{"formula": "Ca2MnO3", "sg": "P-3m1", "xc": "r2SCAN+U", "ΔHf [eV per atom]": -2.8}
{"formula": "Mn3PtN", "sg": "P4/nmm", "xc": "r2SCAN+rVV10", "ΔHf [eV per atom]": -0.6}
{"formula": "LiRaSeF", "sg": "P4/nmm", "xc": "HSE06 hybrid DFT", "ΔHf [eV per atom]": -2.5}
{"formula": "Na4(O2)(OH)2", "sg": "Cmce", "xc": "r2SCAN+rVV10", "ΔHf [eV per atom]": -1.3}
{"formula": "LiMn15O32", "sg": "Fmmm", "xc": "r2SCAN+U", "ΔHf [eV per atom]": -1.7}
{"formula": "MnOs3", "sg": "P-6m2", "xc": "r2SCAN meta-GGA", "ΔHf [eV per atom]": 0.0}
{"formula": "Cs2Na2PdSn4", "sg": "C2/c", "xc": "DFT (PBE)", "ΔHf [eV per atom]": -0.3}
{"formula": "Sc2PtSn", "sg": "Fm-3m", "xc": "r2SCAN meta-GGA", "ΔHf [eV per atom]": -0.9}